First-principles data

With r2SCAN+rVV10, against HSE06's band edges, we obtain for H_i in Be4Te3Se [I-42m] a donor ionization energy of 1.85 eV, an acceptor ionization energy of 0.89 eV, a depth of the deepest CTL from the closest band edge of 0.89 eV and an E_f(H_i⁺, EF = E_VBM) of 1.47 eV. With r2SCAN+rVV10, against HSE06's band edges, we obtain for H_i in Sn4TeSe3 [P213] a donor ionization energy of 0.52 eV, an acceptor ionization energy of 0.84 eV, a depth of the deepest CTL from the closest band edge of 0.52 eV and an E_f(H_i⁺, EF = E_VBM) of 0.76 eV.